Simulation summary

Formula  Space group  System  Theory  Average cell edge a reduced to the host unit cell [angstrom]
copper  Fm-3m  ordered alloy with Ge substituting for 1 of 16 Cu atoms, Cu15Ge (charge state 0, space group Im-3m)  RPBE  3.694